{"formula": "Sr2NiZn2P3", "sg": "P63/mmc", "xc": "LDA", "density of states within about 0.4 eV of the Fermi energy [states/eV per atom]": 0.377, "maximum atom-resolved spin moment [μ_B]": 0.001}
{"formula": "LiPVO4F", "sg": "P-1", "xc": "HSE06", "calculated widest band gap in the vicinity of the Fermi level [eV]": 3.095, "calculated energy of the lowest unoccupied state relative to the highest occupied state [eV]": 3.095}